Simulation summary

The reaction O-H* + WF6 → O-WF5* + HF on methylated a-SiO2 (SiOCH model) with 2.8 Si-CH3 and 1.4 OH per nm² (1.45 nm² supercell) was studied in optB88-vdW//r²SCAN+rVV10 (remark: r2SCAN+rVV10 missed its lab check on barriers; one patch of a glass that a learned potential made; the slab may have a lower form), where its activation energy from the adsorbed state equals 0.99 eV and its apparent barrier (transition state vs. separated reactants) equals 0.38 eV.
The reaction NH2* + aniline → NHPh* + NH3 (surface group's replacement) on amorphous Si3N4 with 4.3 NH2 and 4.3 NH per nm² (1.16 nm² supercell) was studied in RPBE//r²SCAN+rVV10 (remark: not checked against measurements; a lower path may exist; its edge-sharing tetrahedra may be unusually reactive; one patch of a glass that a learned potential made), where its energy barrier relative to the adsorbed reactants equals 1.89 eV, its ΔE‡ relative to separated reactants equals 1.99 eV, its Ea,rev (from adsorbed products) equals 1.94 eV and its overall energy barrier including desorption (largest rise from any state to a subsequent one) equals 1.99 eV.
Within r²SCAN+rVV10, the reaction Si-H* + SiCl4 → Si-Cl* + SiHCl3 on H-passivated Si(100)-2×1 with each dimer atom bonded to one H (1.18 nm² supercell) (remark: this method missed its lab check on barriers) is found to have an activation energy from the adsorbed state of 1.65 eV and an apparent barrier (transition state vs. separated reactants) of 1.35 eV.
Within RPBE//r²SCAN+rVV10, the reaction SiHCl3(g) + H* → SiHCl2* + HCl(g) (exchange with a surface group; the two bonds swap partners) at a surface Ge atom next to Ge on H-covered Si(001)-2×1 (2.36 nm² cell) (remark: not checked against measurements) is found to have an activation barrier relative to the adsorbed state of 2.20 eV, an apparent activation energy (TS relative to the separated reactants) of 2.45 eV, an activation energy of the reverse reaction starting from the adsorbed products of 1.30 eV and an overall energy barrier including desorption (largest rise from any state to a later one) of 2.45 eV.